{"formula": "trigonal SrLa4AcGa5HfO18", "sg": "P3", "xc": "DFT (r2SCAN)", "energy relative to competing phases [meV/atom]": 17}
{"formula": "tetragonal ErTaIr6 intermetallic", "sg": "P4/mmm", "xc": "DFT (r2SCAN)", "energy relative to competing phases [meV/atom]": 52, "Fermi-level density of states [per eV per atom]": 0.68}